Computed values

PET-OMat-S (machine-learned potential) gives monoclinic PtNiSi$_{2}$ in P2$_{1}$/m (50% unlike-species pairs, Pm ordering) a mean atomic volume of 13.8 Å3/atom.